First-principles data

Formula  Symmetry  Theory  Formation enthalpy [eV/atom]
Ni3In2Sb  P3m1  LDA  -0.23